Formula, Method, Remark, Formation energy of the Cu vacancy [eV], Formation energy of the Cu self-interstitial [eV]
Cu self-diffusion in bulk fcc Cu, r²SCAN, this method missed its lab check, 1.16, 3.50